First-principles data

Q: What does DFT (r2SCAN) give for MgCu$_2$SiS$_2$Se$_2$ [Fmm2, No. 42]?
A: The Debye temperature (elastic) is 325.8 K.